Calculated properties

Formula; Symmetry; System; Method; Remark; Result
anatase TiO2; I41/amd; Co on Ti's site, net spin 3 μB at charge 0 and 4 μB at charge -1, in a metastable form at charge 0; HISS; "the same atoms are lower as another defect; such values missed their lab check"; "reorganization energy in charge state 0, from the optimized geometry of charge state -1 0.96 eV; Huang–Rhys factor S for relaxation in charge state 0 from the geometry of charge state -1 18; effective phonon energy ħΩ in charge state 0, along the 0/-1 configuration coordinate 45 meV; reorganization energy in charge state -1, from the optimized geometry of charge state 0 1.22 eV; Huang–Rhys factor S for relaxation in charge state -1 from the geometry of charge state 0 26; effective phonon energy ħΩ in charge state -1, along the 0/-1 configuration coordinate 42 meV"
wurtzite BeO; P63mc; interstitial H, net spin 0 μB at charge +1 and 1 μB at charge 0, in a metastable form at charge 0; hybrid DFT (HSE06); "one charge is never the lowest (negative U); from an extrapolated curve; such values missed their lab check"; "reorganization energy in charge state 0, from the optimized geometry of charge state +1 3.01 eV; Huang–Rhys factor S for relaxation in charge state 0 from the geometry of charge state +1 35"
diamond cubic Si; Fd-3m; Bi on Si's site next to interstitial Si, net spin 0 μB at charge +3 and 1 μB at charge +2; HISS; "one charge is never the lowest (negative U); the pair isn't bound at some charges; such values missed their lab check"; "reorganization energy in charge state +3, from the optimized geometry of charge state +2 0.38 eV; Huang–Rhys factor S for relaxation in charge state +3 from the geometry of charge state +2 20; effective phonon energy ħΩ in charge state +3, along the +3/+2 configuration coordinate 19 meV; reorganization energy in charge state +2, from the optimized geometry of charge state +3 0.25 eV; Huang–Rhys factor S for relaxation in charge state +2 from the geometry of charge state +3 12; effective phonon energy ħΩ in charge state +2, along the +3/+2 configuration coordinate 20 meV"
zinc-blende GaAs; F-43m; C on As's site next to a vacancy of As, net spin 1 μB at charge -1 and 0 μB at charge -2; DFT (r2SCAN); "one charge is never the lowest (negative U); the pair isn't bound at some charges; such values missed their lab check"; "reorganization energy in charge state -1, from the optimized geometry of charge state -2 0.60 eV; reorganization energy in charge state -2, from the optimized geometry of charge state -1 0.38 eV"
quartz (SiO2); P3221; S-Zr pair (SO–ZrSi), μ_tot(q = 0) = 0 μB, μ_tot(q = -1) = 1 μB; DFT (r2SCAN); such values missed their lab check; "reorganization energy in charge state 0, from the optimized geometry of charge state -1 1.26 eV; Huang–Rhys factor S for relaxation in charge state 0 from the geometry of charge state -1 55; effective phonon energy ħΩ in charge state 0, along the 0/-1 configuration coordinate 18 meV; effective phonon energy ħΩ in charge state -1, along the 0/-1 configuration coordinate 20 meV; PL FWHM (0 K, hole capture, initial charge -1) 0.56 eV"
alpha-Al2O3; -; Sc at the Al position (ScAl), μ_tot(q = 0) = 0 μB, μ_tot(q = -1) = 1 μB; DFT (r2SCAN); "from an extrapolated curve; such values missed their lab check"; "reorganization energy in charge state -1, from the optimized geometry of charge state 0 0.96 eV; Huang–Rhys factor S for relaxation in charge state -1 from the geometry of charge state 0 12"
α-quartz GeO2; P3121; vacancy of O, net spin 1 μB at charge +1 and 0 μB at charge 0, in a metastable form at charge +1; HISS; "one charge is never the lowest (negative U); such values missed their lab check"; "reorganization energy in charge state +1, from the optimized geometry of charge state 0 1.41 eV; Huang–Rhys factor S for relaxation in charge state +1 from the geometry of charge state 0 60; effective phonon energy ħΩ in charge state +1, along the +1/0 configuration coordinate 20 meV; reorganization energy in charge state 0, from the optimized geometry of charge state +1 2.10 eV; Huang–Rhys factor S for relaxation in charge state 0 from the geometry of charge state +1 58; effective phonon energy ħΩ in charge state 0, along the +1/0 configuration coordinate 33 meV"
wurtzite AlN; P63mc; W on Al's site, net spin 3 μB at charge 0 and 4 μB at charge -1; HISS; "the spin is unsure; such values missed their lab check"; "reorganization energy in charge state 0, from the optimized geometry of charge state -1 0.96 eV; Huang–Rhys factor S for relaxation in charge state 0 from the geometry of charge state -1 27; effective phonon energy ħΩ in charge state 0, along the 0/-1 configuration coordinate 30 meV; reorganization energy in charge state -1, from the optimized geometry of charge state 0 0.73 eV; Huang–Rhys factor S for relaxation in charge state -1 from the geometry of charge state 0 22; effective phonon energy ħΩ in charge state -1, along the 0/-1 configuration coordinate 26 meV"
C; Fd-3m; In on a lattice site (InC), μ_tot(q = +1) = 2 μB, μ_tot(q = 0) = 1 μB; hybrid DFT (HSE06); "from an extrapolated curve; such values missed their lab check"; "reorganization energy in charge state +1, from the optimized geometry of charge state 0 0.17 eV; Huang–Rhys factor S for relaxation in charge state +1 from the geometry of charge state 0 2.6"
monoclinic HfO2; P21/c; vacancy of Hf next to a vacancy of O, on the O site with 3 Hf neighbours at a mean 2.08 Å, net spin 0 μB at charge -2 and 1 μB at charge -3, in a metastable form at charge -2; DFT (r2SCAN); such values missed their lab check; "reorganization energy in charge state -2, from the optimized geometry of charge state -3 1.15 eV; Huang–Rhys factor S for relaxation in charge state -2 from the geometry of charge state -3 38; effective phonon energy ħΩ in charge state -2, along the -2/-3 configuration coordinate 25 meV; reorganization energy in charge state -3, from the optimized geometry of charge state -2 1.03 eV; Huang–Rhys factor S for relaxation in charge state -3 from the geometry of charge state -2 35; effective phonon energy ħΩ in charge state -3, along the -2/-3 configuration coordinate 24 meV"
ordered Ge0.25Si0.75; P-4m2; Y at the Si position (YSi), ordered alloy, Wyckoff 2g, site coordination 2 Si + 2 Ge, d_avg = 2.38 Å; DD-RSH-CAM; "a charge may not be stable; unreliable, as a larger cell changes the relaxation energy greatly; this method missed its lab check on levels"; relaxation energy for electron capture in charge state 0 0.60 eV
beta-Si3N4; -; C at the Si position (CSi), μ_tot(q = -3) = 1 μB, μ_tot(q = -4) = 0 μB; HISS; "one charge is never the lowest (negative U); it has rearranged away from the named sites; the same atoms are lower as another defect; an unsure charge correction; such values missed their lab check"; "reorganization energy in charge state -3, from the optimized geometry of charge state -4 2.38 eV; Huang–Rhys factor S for relaxation in charge state -3 from the geometry of charge state -4 50; effective phonon energy ħΩ in charge state -3, along the -3/-4 configuration coordinate 45 meV; reorganization energy in charge state -4, from the optimized geometry of charge state -3 1.91 eV; Huang–Rhys factor S for relaxation in charge state -4 from the geometry of charge state -3 33; effective phonon energy ħΩ in charge state -4, along the -3/-4 configuration coordinate 55 meV"
4H-SiC; -; Be-Mg pair (BeSi–MgSi), h-site Si next to h-site Si, N↑ − N↓ equivalent to 2 μB with defect charge 0 and 1 μB with defect charge -1, not the ground-state form but a metastable one at charge -1; DD-r2SCAN; "the spin is unsure; such values missed their lab check"; "reorganization energy in charge state 0, from the optimized geometry of charge state -1 0.33 eV; Huang–Rhys factor S for relaxation in charge state 0 from the geometry of charge state -1 4.8; effective phonon energy ħΩ in charge state 0, along the 0/-1 configuration coordinate 58 meV; reorganization energy in charge state -1, from the optimized geometry of charge state 0 0.33 eV; Huang–Rhys factor S for relaxation in charge state -1 from the geometry of charge state 0 4.5; effective phonon energy ħΩ in charge state -1, along the 0/-1 configuration coordinate 64 meV"
ZrSiO4; I41/amd; O vacancy defect (VO), μ_tot(q = 0) = 0 μB, μ_tot(q = -1) = 1 μB; hybrid DFT (HSE06); "from an extrapolated curve; such values missed their lab check"; "reorganization energy in charge state -1, from the optimized geometry of charge state 0 0.76 eV; Huang–Rhys factor S for relaxation in charge state -1 from the geometry of charge state 0 15"
beta-Ga2O3; C2/m; S at the O position (SO), O site with Ga coordination number 3 and average bond distance 1.91 Å, supercell moment 1 μB for charge +3, 0 μB for charge +2; DD-r2SCAN; "one charge is never the lowest (negative U); such values missed their lab check"; "reorganization energy in charge state +3, from the optimized geometry of charge state +2 1.17 eV; Huang–Rhys factor S for relaxation in charge state +3 from the geometry of charge state +2 34; effective phonon energy ħΩ in charge state +3, along the +3/+2 configuration coordinate 29 meV; reorganization energy in charge state +2, from the optimized geometry of charge state +3 1.29 eV; Huang–Rhys factor S for relaxation in charge state +2 from the geometry of charge state +3 36; effective phonon energy ħΩ in charge state +2, along the +3/+2 configuration coordinate 30 meV"
GaN; -; Cd-vacancy pair (CdGa–VGa), μ_tot(q = +1) = 1 μB, μ_tot(q = 0) = 0 μB; hybrid DFT (HSE06); "the same atoms are lower as another defect; such values missed their lab check"; "reorganization energy in charge state +1, from the optimized geometry of charge state 0 0.54 eV; Huang–Rhys factor S for relaxation in charge state +1 from the geometry of charge state 0 14; effective phonon energy ħΩ in charge state +1, along the +1/0 configuration coordinate 33 meV; reorganization energy in charge state 0, from the optimized geometry of charge state +1 0.68 eV; Huang–Rhys factor S for relaxation in charge state 0 from the geometry of charge state +1 17; effective phonon energy ħΩ in charge state 0, along the +1/0 configuration coordinate 36 meV"
zinc-blende InP; F-43m; In on P's site, net spin 3 μB at charge +1 and 2 μB at charge 0; hybrid DFT (HSE06); such values missed their lab check; "reorganization energy in charge state +1, from the optimized geometry of charge state 0 0.25 eV; Huang–Rhys factor S for relaxation in charge state +1 from the geometry of charge state 0 18; effective phonon energy ħΩ in charge state +1, along the +1/0 configuration coordinate 13 meV; reorganization energy in charge state 0, from the optimized geometry of charge state +1 0.28 eV; Huang–Rhys factor S for relaxation in charge state 0 from the geometry of charge state +1 17; effective phonon energy ħΩ in charge state 0, along the +1/0 configuration coordinate 15 meV"
ZnGaInO4; P2/m; Ga-Zn pair (GaZn–ZnGa), ordered cations, spin moment of 1 μB in the +1 charge state and 0 μB in the 0 charge state, with the +1 state in a metastable geometry; DD-r2SCAN; "from an extrapolated curve; such values missed their lab check"; "reorganization energy in charge state +1, from the optimized geometry of charge state 0 0.90 eV; Huang–Rhys factor S for relaxation in charge state +1 from the geometry of charge state 0 29"
molybdenite (MoS2); P63/mmc; Cl at the S position (ClS), μ_tot(q = +1) = 0 μB, μ_tot(q = 0) = 1 μB; DFT (r2SCAN); such values missed their lab check; "reorganization energy in charge state +1, from the optimized geometry of charge state 0 0.22 eV; Huang–Rhys factor S for relaxation in charge state +1 from the geometry of charge state 0 7.0; effective phonon energy ħΩ in charge state +1, along the +1/0 configuration coordinate 32 meV; effective phonon energy ħΩ in charge state 0, along the +1/0 configuration coordinate 18 meV; PL FWHM (0 K, hole capture, initial charge 0) 0.20 eV"
ordered Hf0.5Zr0.5O2; Pc; La-vacancy pair (LaZr–VO), at an O site coordinated by 1 Hf and 2 Zr (mean distance 2.11 Å), magnetic moment 0 μB in charge state +1 and 1 μB in charge state 0; hybrid DFT (HSE06); such values missed their lab check; "reorganization energy in charge state +1, from the optimized geometry of charge state 0 1.10 eV; Huang–Rhys factor S for relaxation in charge state +1 from the geometry of charge state 0 32; effective phonon energy ħΩ in charge state +1, along the +1/0 configuration coordinate 28 meV; reorganization energy in charge state 0, from the optimized geometry of charge state +1 1.13 eV; Huang–Rhys factor S for relaxation in charge state 0 from the geometry of charge state +1 31; effective phonon energy ħΩ in charge state 0, along the +1/0 configuration coordinate 30 meV"
rutile SnO2; P42/mnm; Fe on Sn's site, net spin 4 μB at charge 0 and 5 μB at charge -1; HISS; such values missed their lab check; "reorganization energy in charge state 0, from the optimized geometry of charge state -1 0.88 eV; Huang–Rhys factor S for relaxation in charge state 0 from the geometry of charge state -1 17; effective phonon energy ħΩ in charge state 0, along the 0/-1 configuration coordinate 46 meV; reorganization energy in charge state -1, from the optimized geometry of charge state 0 1.14 eV; Huang–Rhys factor S for relaxation in charge state -1 from the geometry of charge state 0 21; effective phonon energy ħΩ in charge state -1, along the 0/-1 configuration coordinate 50 meV"
hafnon (HfSiO4); -; Ti at the Hf position (TiHf), μ_tot(q = +1) = 1 μB, μ_tot(q = 0) = 0 μB; HISS; "from an extrapolated curve; such values missed their lab check"; "reorganization energy in charge state +1, from the optimized geometry of charge state 0 1.63 eV; Huang–Rhys factor S for relaxation in charge state +1 from the geometry of charge state 0 43"
ZnSe; -; Cu at the Zn position (CuZn), μ_tot(q = 0) = 1 μB, μ_tot(q = -1) = 0 μB; DFT (r2SCAN); such values missed their lab check; "reorganization energy in charge state 0, from the optimized geometry of charge state -1 0.13 eV; Huang–Rhys factor S for relaxation in charge state 0 from the geometry of charge state -1 7.3; effective phonon energy ħΩ in charge state 0, along the 0/-1 configuration coordinate 13 meV; reorganization energy in charge state -1, from the optimized geometry of charge state 0 0.14 eV; Huang–Rhys factor S for relaxation in charge state -1 from the geometry of charge state 0 7.7; effective phonon energy ħΩ in charge state -1, along the 0/-1 configuration coordinate 15 meV"
monoclinic ZrO2; -; vanadium at the Zr position, μ_tot(q = -1) = 2 μB, μ_tot(q = -2) = 3 μB; DD-r2SCAN; such values missed their lab check; "reorganization energy in charge state -1, from the optimized geometry of charge state -2 1.08 eV; Huang–Rhys factor S for relaxation in charge state -1 from the geometry of charge state -2 22; effective phonon energy ħΩ in charge state -1, along the -1/-2 configuration coordinate 42 meV; reorganization energy in charge state -2, from the optimized geometry of charge state -1 1.12 eV; Huang–Rhys factor S for relaxation in charge state -2 from the geometry of charge state -1 25; effective phonon energy ħΩ in charge state -2, along the -1/-2 configuration coordinate 39 meV"
Si2N2O; Cmc21; C at the N position (CN), μ_tot(q = 0) = 1 μB, μ_tot(q = -1) = 0 μB; DD-r2SCAN; such values missed their lab check; "reorganization energy in charge state 0, from the optimized geometry of charge state -1 1.01 eV; Huang–Rhys factor S for relaxation in charge state 0 from the geometry of charge state -1 13; effective phonon energy ħΩ in charge state 0, along the 0/-1 configuration coordinate 68 meV; reorganization energy in charge state -1, from the optimized geometry of charge state 0 1.02 eV; Huang–Rhys factor S for relaxation in charge state -1 from the geometry of charge state 0 13; effective phonon energy ħΩ in charge state -1, along the 0/-1 configuration coordinate 71 meV"
hexagonal La2O3; P-3m1; Ti at the La position (TiLa), μ_tot(q = -1) = 0 μB, μ_tot(q = -2) = 1 μB; hybrid DFT (HSE06); "the spin is unsure; a lower electronic state was found; such values missed their lab check"; "reorganization energy in charge state -1, from the optimized geometry of charge state -2 1.04 eV; Huang–Rhys factor S for relaxation in charge state -1 from the geometry of charge state -2 29; effective phonon energy ħΩ in charge state -1, along the -1/-2 configuration coordinate 30 meV; reorganization energy in charge state -2, from the optimized geometry of charge state -1 0.97 eV; Huang–Rhys factor S for relaxation in charge state -2 from the geometry of charge state -1 32; effective phonon energy ħΩ in charge state -2, along the -1/-2 configuration coordinate 24 meV"
bixbyite In2O3; Ia-3; Mn on In's site, on the In site with 6 O neighbours at a mean 2.19 Å, net spin 3 μB at charge +1 and 4 μB at charge 0, in a metastable form at charge +1; DFT (r2SCAN); "from an extrapolated curve; such values missed their lab check"; "reorganization energy in charge state 0, from the optimized geometry of charge state +1 1.16 eV; Huang–Rhys factor S for relaxation in charge state 0 from the geometry of charge state +1 29"
CdTe; -; Nb at the Cd position (NbCd), μ_tot(q = +2) = 1 μB, μ_tot(q = +1) = 2 μB; DD-r2SCAN; such values missed their lab check; "reorganization energy in charge state +2, from the optimized geometry of charge state +1 0.26 eV; Huang–Rhys factor S for relaxation in charge state +2 from the geometry of charge state +1 18; effective phonon energy ħΩ in charge state +2, along the +2/+1 configuration coordinate 14 meV; reorganization energy in charge state +1, from the optimized geometry of charge state +2 0.27 eV; Huang–Rhys factor S for relaxation in charge state +1 from the geometry of charge state +2 17; effective phonon energy ħΩ in charge state +1, along the +2/+1 configuration coordinate 15 meV"
MgO; -; Tc at the Mg position (TcMg), μ_tot(q = 0) = 1 μB, μ_tot(q = -1) = 0 μB; HISS; such values missed their lab check; "reorganization energy in charge state 0, from the optimized geometry of charge state -1 1.24 eV; Huang–Rhys factor S for relaxation in charge state 0 from the geometry of charge state -1 16; effective phonon energy ħΩ in charge state 0, along the 0/-1 configuration coordinate 75 meV; reorganization energy in charge state -1, from the optimized geometry of charge state 0 1.27 eV; Huang–Rhys factor S for relaxation in charge state -1 from the geometry of charge state 0 16; effective phonon energy ħΩ in charge state -1, along the 0/-1 configuration coordinate 74 meV"
cubic Sc2O3; Ia-3; Sc vacancy defect (VSc), Sc site with O coordination number 6 and average bond distance 2.12 Å, supercell moment 0 μB for charge +1, 1 μB for charge 0; DD-r2SCAN; "the spin is unsure; may be a broken-symmetry spin state; such values missed their lab check"; "reorganization energy in charge state +1, from the optimized geometry of charge state 0 1.15 eV; Huang–Rhys factor S for relaxation in charge state +1 from the geometry of charge state 0 23; effective phonon energy ħΩ in charge state +1, along the +1/0 configuration coordinate 44 meV; reorganization energy in charge state 0, from the optimized geometry of charge state +1 1.37 eV; Huang–Rhys factor S for relaxation in charge state 0 from the geometry of charge state +1 26; effective phonon energy ħΩ in charge state 0, along the +1/0 configuration coordinate 49 meV"
ZnO; -; As at the Zn position (AsZn), μ_tot(q = +2) = 1 μB, μ_tot(q = +1) = 0 μB; hybrid DFT (HSE06); "one charge is never the lowest (negative U); such values missed their lab check"; "reorganization energy in charge state +2, from the optimized geometry of charge state +1 1.42 eV; reorganization energy in charge state +1, from the optimized geometry of charge state +2 1.24 eV"